Q: What does r2SCAN+U give for GaVO3 (space group P2_1/m)?
A: The electron effective mass is 3.90 m_0.

Task: estimate the DFT-r2SCAN result for Ni15AlGe4 (space group P4/mmm).
Answer: formation energy -0.3 eV atom⁻¹

Q: What does r2SCAN+rVV10 give for Cs2Bi2PaTe6 (space group C2/m)?
A: The mean atoms-in-molecules (AIM) basin volume for Cs is 41.0 Å^3, the mean atoms-in-molecules (AIM) basin volume for Bi is 26.5 Å^3, the mean atoms-in-molecules (AIM) basin volume for Pa is 23.7 Å^3 and the mean atoms-in-molecules (AIM) basin volume for Te is 48.3 Å^3.

Q: What does DFT-r2SCAN give for TaNi2Ir (space group Amm2)?
A: The avg. Im ε_inter for λ from 800 to 2500 nm is 40.

Q: What does r2SCAN+rVV10 give for K2TaBr6 (space group P21/c)?
A: The ⟨μ_spin(Ta)⟩ including induced moments is 1 μB.

Task: estimate the DFT-r2SCAN result for Y4SnAsS2 (space group Imma).
Answer: ε2 at 0.5 eV excluding the intraband (Drude) term 10, ε2 at 0.75 eV excluding the intraband (Drude) term 7.1, ε2 at 1 eV excluding the intraband (Drude) term 6.7, ε2 at 1.25 eV excluding the intraband (Drude) term 9.0, ε2 at 1.5 eV excluding the intraband (Drude) term 8.6 and ε2 at 2 eV excluding the intraband (Drude) term 8.0

Task: estimate the DFT-r2SCAN result for HfZr2IrAu2Al3 (space group Amm2).
Answer: ħω_p (intraband, unscreened) 2.76 eV, smallest principal value of unscreened ħω_p 2.07 eV, lowest-energy plasmon 15.87 eV, solar absorptance of an opaque sample 47 %, luminous transmittance T_lum for a 10 nm thin film 25 % and hyperbolic spectral bandwidth Δ(ħω) 0.00 eV

Task: estimate the DFT-HSE06 result for BaRuSi (space group Cmcm).
Answer: calculated energy gap 0.0 eV

Task: estimate the DFT-r2SCAN result for Y2IrPdAl4 (space group Amm2).
Answer: free-carrier plasma frequency 3.80 eV, Fermi velocity vF (rms) 4.19 ×10⁵ m/s, figure of merit ρ0λ 15.8 ×10⁻¹⁶ Ω m², smallest intraband plasma frequency 3.02 eV, plasma frequency along the direction where it is highest 4.64 eV and ρλ along the most favorable axis 11.4 ×10⁻¹⁶ Ω m²

Q: What does r2SCAN+rVV10 give for C7H5NO5Sr (space group P-1)?
A: The stiffness matrix element C45 is -8.2 GPa, the stiffness matrix element C46 is 4.1 GPa and the stiffness matrix element C56 is -2.8 GPa.

Task: estimate the r2SCAN + spin-orbit coupling result for CsRbSiTeSeS (space group C2/m).
Answer: spin splitting ΔEVB 0.00 meV, k-linear spin-splitting coefficient of the valence band 0.00 eV Å, magnitude of the conduction-band spin splitting 0.00 meV and spin-splitting coefficient αCB 0.00 eV Å

Task: estimate the DFT-r2SCAN result for Mg3Pd7P4 (space group C2/m).
Answer: average partial charge on magnesium by Bader partitioning 1.67 e, average partial charge on palladium by Bader partitioning -0.42 e and average partial charge on phosphorus by Bader partitioning -0.52 e

Q: What does DFT-r2SCAN give for TiCrFe (space group Amm2)?
A: The number of electrons in occupied 3d states per Ti atom is 2.8, the occupied Ti 3d band centre relative to EF is -1.76 eV, the number of electrons in occupied 3d states per Cr atom is 5.3, the occupied Cr 3d band centre relative to EF is -1.98 eV, the number of electrons in occupied 3d states per Fe atom is 6.8 and the occupied Fe 3d band centre relative to EF is -2.61 eV.

Q: What does DFT-r2SCAN give for NbMnAu2 (space group P4/mmm)?
A: The calculated fundamental gap including spin–orbit effects is 0.00 eV.

Task: estimate the r2SCAN+U result for TlMnNpCl6 (space group P-31c).
Answer: max. atomic-sphere spin moment ms 4.51 μB

Task: estimate the DFT-r2SCAN result for La2NiGa3 (space group Cm).
Answer: electric field gradient (EFG) Vzz at nickel nuclei -2.44 ×10²¹ V/m², EFG asymmetry (Ni) 0.48, Ni quadrupolar coupling constant CQ (absolute value) 9.55 MHz and highest Ni NQR frequency 4.96 MHz

Q: What does r2SCAN+rVV10 give for Ba3La2UAs6 (space group C2/m)?
A: The electric field gradient (EFG) Vzz at lanthanum nuclei is 3.84 ×10²¹ V/m², the EFG asymmetry (La) is 0.06, the La quadrupolar coupling constant CQ (absolute value) is 19.2 MHz and the highest La NQR frequency is 4.10 MHz.

Q: What does DFT-r2SCAN give for SrPtSi (space group P2_13)?
A: The first-neighbor distance r(Pt–Si) is 2.35 Å and the first-neighbor distance r(Sr–Pt) is 3.16 Å.

Q: What does DFT-r2SCAN give for ScMgZn11 (space group C2/m)?
A: The NN Zn–Zn separation is 2.52 Å, the first-neighbor distance r(Mg–Zn) is 2.61 Å and the first-neighbor distance r(Sc–Zn) is 3.07 Å.

Task: estimate the DFT-r2SCAN result for Fr3AuSi4 (space group Pmmn).
Answer: average volume per atom 37 Å3/atom

Task: estimate the DFT-r2SCAN result for SnHSe2 (space group Pm).
Answer: r2SCAN Eg w/o SOC 0.08 eV

Q: What does DFT-r2SCAN give for SrCa2Ga6 (space group P6/mmm)?
A: The NN Ga–Ga separation is 2.43 Å, the first-neighbor distance r(Ca–Ga) is 3.35 Å and the first-neighbor distance r(Sr–Ga) is 3.36 Å.

Task: estimate the DFT-r2SCAN result for Sc3RhAl3Sn2 (space group P-62m).
Answer: average volume per atom 19 Å3/atom

Q: What does DFT-r2SCAN give for Sc6Ru5As (space group Immm)?
A: The average volume per atom is 17 Å3/atom.